First-principles data

crystal & space group & theory & calculated direct band gap [eV] & density [g/cc] \\
\hline
SiO$_2$(NO$_2$)(NO$_3$) & R$\bar{3}$m, #166 & HSE06+D3 & 3.34 & 2.18 \\